Simulation summary

Within HSE06@PBE, CaMgGe₂O₆ (R3̄) is found to have a theoretical energy band gap of 5.70 eV.

WCu₂Pt (P4/mmm) was studied in PW91, where its DOS near EF (about ±0.2 eV) equals 1.169 states/eV per atom and its average Fermi velocity equals 2.776 10⁵ m/s.

Within r²SCAN, ScSe (P63/mmc) is found to have an elastic stiffness constant C13 of 72.64 GPa, an elastic stiffness constant C33 of 157.3 GPa, an elastic stiffness constant C44 of 75.93 GPa, a ν_VRH of 0.248, a longitudinal wave velocity of the polycrystalline aggregate of 5.606 km/s and a transverse wave speed cT in a polycrystalline solid of 3.245 km/s.

Within r²SCAN, Zr₂TaC₂N (P3̄m1) (remark: without LO-TO splitting) is found to have a maximum zone-center phonon frequency (no LO-TO splitting) of 636 cm-1.

AlInN₂ (Cm) was studied in PET-OMAD-S (machine-learned potential), where its arithmetic mean of the Voigt and Reuss shear moduli equals 74.38 GPa, its Young's modulus (Voigt–Reuss–Hill average) equals 193.3 GPa, its ω_max(Γ) of the simulation cell equals 695.5 cm-1, its excess enthalpy over a mechanical mixture of P63mc InN and P63mc AlN equals 67.66 meV atom⁻¹, its ν_VRH equals 0.299 and its empirically estimated Vickers hardness equals 11.23 GPa.

SnCN₂ (R3̄m) was studied in PBEsol, where its cell volume per atom equals 15.9 A^3/atom.

wurtzite ZnO (P63mc) (+3.6% biaxial strain in the (0001) plane, other dimensions held) was studied in LDA, where its hole effective mass (harmonic mean over directions) equals 0.389 m₀, its strain energy per atom equals 29.79 meV atom⁻¹ and its mean biaxial stress (tension positive) equals 11.22 GPa. Experimentally, unstrained ZnO (P63mc) has a hole mass of 0.59 m_e (overall value).

w-BN (P63mc) was studied in GFN1-xTB (tight binding) (remark: doubtful), where its average electron effective mass equals 1.34 m₀.